DFT results

* Tl (P6_3/mmc), (10-10) surface plane: r²SCAN+rVV10 E_surf 0.50 J/m²; vs measured: Tl (phase not stated): mean surface energy 0.56 J/m² (553 K)
* TaUC2 (I4_1/amd): r²SCAN+rVV10 density 14.23 g/cm³, energy relative to competing phases 129 meV/atom, cohesive energy 7.93 eV per atom, total density of states (TDOS) at E_F 0.81 per eV per atom